Calculated properties

1. monoclinic SrCaYAgSe₄ (P2/m, #10): DFT (PBEsol) electron band mass 0.41 mₑ
2. rhombohedral RbFeF₆ (R-3m, #166): MGGAC (remark: doubtful) electron band mass 8.04 mₑ
3. Ba3SrBi2O (Immm): r2SCAN meta-GGA electron band mass 0.20 mₑ
4. rhombohedral Sr₂AgSb (R-3m, #166): rMS-RPBEl (remark: doubtful: the gap is so narrow that the bands may be inverted) electron band mass 0.15 mₑ
5. KNaIn2IBr3 (Pm): DFT (PBEsol) electron band mass 0.36 mₑ
6. orthorhombic FrCs₃CuBr₃ (Amm2, #38): DFT (PBEsol) electron band mass 0.56 mₑ
7. Ag2Ga2S3Te (C2): r2SCAN meta-GGA electron band mass 0.15 mₑ
8. trigonal VInPF₆ (P3, #143): DFT (PBEsol) electron band mass 1.43 mₑ
9. tetragonal Hg₂SnGeP₄ (I-4, #82): HSE06 hybrid DFT electron band mass 0.04 mₑ
10. tetragonal NaBaAgHfSe₄ (I-4, #82): r2SCAN+rVV10 electron band mass 1.19 mₑ
11. trigonal Zn₅Hg₃S₈ (P3m1, #156): EV93 electron band mass 0.18 mₑ
12. monoclinic NaAgIn₂S₂Te₂ (C2, #5): HSE06 hybrid DFT electron band mass 0.17 mₑ
13. triclinic Ba₄Ge₂SeS₇ (P1, #1): r2SCAN meta-GGA (remark: doubtful) electron band mass 0.61 mₑ
14. orthorhombic Bi₂SO₆ (Ccce, #68): DFT (PBEsol) electron band mass 0.58 mₑ
15. cubic Mg₄Te₃S (P-43m, #215): DFT (PBEsol) electron band mass 0.21 mₑ
16. RbMgCsF4 (I4mm): r2SCAN+D3(BJ) electron band mass 0.49 mₑ
17. Cu2GaBS4 (I-4): mTASK electron band mass 0.44 mₑ
18. TlMgBiBr6 (P312): WC (remark: doubtful) electron band mass 1.01 mₑ
19. cubic GaSbO₄ (F-43m, #216): TM electron band mass 0.30 mₑ
20. cubic Sr₂ZrPdO₆ (Fm-3m, #225): DFT (PBEsol) (remark: doubtful) electron band mass 0.38 mₑ
21. trigonal TlBiCl₆ (P312, #149): r2SCAN+D3(BJ) electron band mass 0.89 mₑ
22. cubic KBaSb (F-43m, #216): DFT (PBEsol) electron band mass 0.23 mₑ
23. hexagonal Na₂AgCuTe₂ (P-6m2, #187): mBEEF electron band mass 0.08 mₑ
24. cubic Sr₂YAuO₆ (Fm-3m, #225): DFT (PBEsol) (remark: doubtful) electron band mass 0.47 mₑ
25. orthorhombic AlGa₂NAs₂ (Imm2, #44): LAK (remark: doubtful: the gap is so narrow that the bands may be inverted) electron band mass 0.08 mₑ
26. tetragonal Tl₂SeBr₆ (I4/m, #87): DFT-LDA electron band mass 0.48 mₑ
27. Ga7N3As4 (R3): optB88-vdW electron band mass 0.03 mₑ
28. InScMo2O8 (P-3m1): TM (remark: doubtful) electron band mass 1.40 mₑ
29. triclinic CsMgBeI₅ (P1, #1): r2SCAN meta-GGA electron band mass 0.35 mₑ
30. rhombohedral Pb₄HgSTe₄ (R3m, #160): HSE06 hybrid DFT electron band mass 0.19 mₑ
31. monoclinic Y₂ScCu₂AgO₆ (C2, #5): DFT-LDA electron band mass 0.70 mₑ
32. monoclinic K₃TaSe₃S (Cm, #8): rev-vdW-DF2 (remark: doubtful) electron band mass 2.36 mₑ